First-principles data

| compound | space group | case | functional | remark | EA [eV] |
|---|---|---|---|---|---|
| Zn2HfO4 | Pbam | (010) surface, 4.8 Å film | r2SCAN | - | 2.67 |
| InAl$_2$NAs$_2$(11-20) | P3m1, no. 156 | t$_{film}$ = 3.9 Å | N12-SX | - | 3.10 |
| InAl$_3$N$_2$P$_2$(11-20) | P3m1, no. 156 | t$_{film}$ = 5.3 Å | HSE06 | - | 3.90 |
| FrRbMnF$_6$(110) | F-43m, no. 216 | t$_{film}$ = 12.5 Å | PBEsol | - | 4.40 |
| Y$_2$PtAs$_2$ | - | (11-20)-oriented film, thickness ≈ 8 Å, indices referred to the ordered cell, Pd substituted for the outermost Pt | HSE06 | - | 3.42 |
| Pb$_3$CdSSe$_3$(010) | Cm, no. 8 | t$_{film}$ = 4.2 Å | PBEsol | - | 3.15 |
| CsInBr$_3$(10-10) | R-3, no. 148 | t$_{film}$ = 7.0 Å | LDA | - | 3.75 |
| CuSe$_2$Cl | P2$_1$/c, no. 14 | two-dimensional (2D) nanosheet, 3-layer-thick film | rVV10 | - | 5.17 |
| Cs2MgBr4 | I4/mmm | (100) surface, 8.0 Å film | r2SCAN | - | 1.61 |
| Sn$_3$GeS$_4$Se$_4$ | Pm, no. 6 | two-dimensional (2D) nanosheet, 2-layer-thick film | rVV10 | - | 5.76 |
| CaBi2F8 | I4/mmm | (101) surface, 10.0 Å film | MS0 | - | 3.34 |
| SrGe2As2 | - | neutral Ge vacancy in a sheet, 35-atom cell | r2SCAN | doubtful | 5.05 |